| Formula | Symmetry | Case | Theory | Remark | Result |
|---|---|---|---|---|---|
| Sr$_{4}$Sn$_{2}$MoO$_{10}$ | P2$_{1}$/c | - | DFT-r2SCAN | - | maximum local moment m$_{max}$ 0.95 Bohr magnetons; μ_0M_s 0.00 T; energy by which FM order is favored over the best competing order -65 meV per magnetic atom |
| K5As4 | P1 | - | r2SCAN+rVV10, for its lowest face | - | E$_{surf}$ 0.15 J/m²; work function Φ 2.31 eV |
| (10-10) Ti$_{3}$W$_{3}$C$_{5}$N surface | P6$_{3}$mc | - | DFT-r2SCAN | on (10−10), nearest to W | activation barrier E$_{a}$ for dissociative adsorption of N$_{2}$(g) calculated with the r2SCAN functional 0.05 eV |
| Nb$_{4}$Mo$_{14}$Ru$_{2}$B$_{20}$H | P1 | NSP calculation | DFT-r2SCAN | - | average volume per atom 10 Å3/atom |